First-principles data

When YSb₃S₄Br₄(101̄) surface (space group Pm) is calculated with r2SCAN, the specific surface energy is 0.1 J/m^2.
When PbTiO₄ (space group Cmmm) is calculated with r2SCAN+rVV10, the bulk modulus K is 193 GPa.
When Na₂GeO₃ (space group Cc) is calculated with r2SCAN, the net magnetic moment μ is 0.0 μ_B/atom.
When Sr₂Ca₃Si₂N₆(111̄) surface (space group C2/c) is calculated with r2SCAN (remark: may be polar), the specific surface energy is 1.4 J/m^2.
We ran r2SCAN on K₄TiSiAs₄ (space group I222) (gap: HSE06, wavelength: 589, thickness: 500) and found that its calculated Kane parameter Ep for the transition across the lowest direct bandgap is 0.02 eV.
When TlInTeO6 (space group P321) is calculated with HSE06, the heat of formation is -1.1 eV per atom.
We ran LDA on SrCu₂O₂ (space group I4₁/amd) (compare: mixture) and found that its LDA equilibrium volume is 13.70 Å3/atom and its E_form calculated within the LDA is -1.579 eV per atom.
When KYHf₂Te₂O₁₂ (space group P3̄) is calculated with r2SCAN, the bulk modulus K is 71 GPa.
We ran r2SCAN+rVV10 on Cs6C32Te9 (space group Pmm2) and found that its net magnetic moment μ is 0.0 μ_B/atom.
When BiOsSe(100) surface (space group P2₁/c) is calculated with r2SCAN, the specific surface energy is 1.1 J/m^2.
When BaThRu₂Si₂ (space group Pmma) is calculated with r2SCAN, the heat of formation is -0.7 eV per atom.
We ran HSE06 on Sr₄Cu₂ScInO₆Se₂ (space group P2₁/m) and found that its calculated bandgap is 2.5 eV.
We ran HSE06 on Maddrell's salt (NaPO₃) (space group P2₁/c) and found that its calculated bandgap is 7.2 eV.
When Li₃Ti₃Ta₅Co₈Si₈(021) surface (space group Amm2) (spin polarisation off) is calculated with r2SCAN (remark: may be polar), the specific surface energy is 2.3 J/m^2.
We ran r2SCAN on rhombohedral K₂Sn₂O₃(0001) surface (remark: may be polar) and found that its specific surface energy is 0.5 J/m^2.
When HoZnPO (space group R-3m) is calculated with r2SCAN, the average volume per atom is 16 Å3/atom.
When ordered W₀.₅Mo₀.₅O₃ (space group P1) is calculated with r2SCAN, the calculated bandgap is 2.2 eV.
We ran r2SCAN on CuAl2VN4 (space group I-42m) and found that its average volume per atom is 11 Å3/atom.
When Ni₆Cr₂O₉ (space group P3̄1m) is calculated with HSE06, the largest atom-resolved magnetic moment is 2.52 Bohr magnetons, the Js is 0.00 T and the energy of the lowest non-ferromagnetic order relative to the ferromagnetic state is -41 meV per magnetic atom.
When Ag₈CdAl₆TcF₃₂ (space group P1̄) is calculated with r2SCAN (remark: the magnetic order is undecided), the largest atom-resolved magnetic moment is 1.65 Bohr magnetons, the Js is 0.06 T and the energy of the lowest non-ferromagnetic order relative to the ferromagnetic state is 0.0 meV per magnetic atom.
We ran r2SCAN on Ti₄Ge₂C₃ (space group R3̄m) and found that its bulk modulus K is 183 GPa.
We ran r2SCAN+rVV10 on La₅Ni₂Ga₂Si₄ClF (space group R3m) and found that its heat of formation is -1.3 eV per atom.
When Rh₃Pt₂Ge (space group P3m1) is calculated with r2SCAN+rVV10, the heat of formation is -0.2 eV per atom.
We ran derived from HSE06, and from the study of self-trapping (r2SCAN, with the carrier's self-interaction removed) on BaTe₂O₆ (space group Cmcm) and found that its calculated band-gap energy reduced by the depth of the small hole polaron level is 1.52 eV.
When ordered HgTe₀.₅Se₀.₅ (space group R3m) is calculated with r2SCAN+rVV10, the mass per unit volume is 7.92 g/cm³, the signed distance to the hull of all other phases (positive above) is 28 meV atom⁻¹, the cohesive energy is 1.85 eV per atom and the N(EF) is 0.02 per eV per atom.
When Ag₂W₂O₇(210) surface (space group Fd3̄m) is calculated with r2SCAN, the specific surface energy is 0.9 J/m^2.
We ran r2SCAN on W₂Cd (space group Cmme) and found that its heat of formation is 0.2 eV per atom.
When B₄AsP₃ (space group Pmn2₁) is calculated with HSE06 with spin-orbit coupling, the difference between the direct and fundamental band gaps (HSE06+SOC) is 0.16 eV and the decrease in the HSE06 bandgap on including SOC is 0.02 eV.
We ran HSE06 on Lu₃TaV₇SiO₂₄ (space group P1) and found that its heat of formation is -2.8 eV per atom.
When SnMoO4 (space group Pnma) is calculated with r2SCAN, the mass per unit volume is 4.36 g/cm³, the signed distance to the hull of all other phases (positive above) is 107 meV atom⁻¹ and the cohesive energy is 5.26 eV per atom.
When Ga₂Si₂O₇ (space group P2₁/c) is calculated with r2SCAN, the heat of formation is -2.5 eV per atom.
We ran r2SCAN+D4 on Au₅Bi₂Sb₄(021) surface (space group C2/c) and found that its specific surface energy is 0.6 J/m^2.